{"compound": "In3Zn2Sr", "space_group": "C2/m", "method": "DFT-r2SCAN", "E_f [eV per atom]": -0.28}
{"compound": "Zr2HfLi6N6", "space_group": "P-31m", "method": "DFT-r2SCAN", "E_f [eV per atom]": -1.33}